Computed values

We ran r2SCAN meta-GGA on an In atom (with a share of the trapped electrons; neighbours O at 2.08, 2.19, 2.27 and 2.47 Å; nearest metal In at 2.82 Å; 1.87 Å from the defect) at an O vacancy (charge 0; the missing O was bonded to 3 In and 1 Ga; nearest metals In at 1.9 Å, In at 2.0 Å, In at 2.5 Å, Ga at 2.5 Å and Ga at 2.9 Å) in amorphous-phase InGaZnO4 (remark: not checked against measurements; a learned potential made the glass; with the core hole its sign may differ) and found that its initial-state chemical shift of the In 1s binding energy from its mean in the defect-free film is 0.14 eV and its ΔEB(In 1s, initial state) with respect to the same site in the defect-free cell is -0.27 eV.
When the band of the O-H stretch of hydrogen-bonded OH bonded to Si (one mode per cell) at the reacting site after the step O-H* + O-HfCl3* → (O)2HfCl2* + HCl (earlier: HfCl4 binds at O-H and loses Cl as HCl) on SiO2 (amorphous, surface OH: 4.1 nm⁻²) (supercell cross-section 1.5 nm²) is calculated with DFT (PBEsol) (remark: one small patch, and a learned potential made the glass; the product may have lower forms), the average length of the stretching bonds is 0.989 angstrom.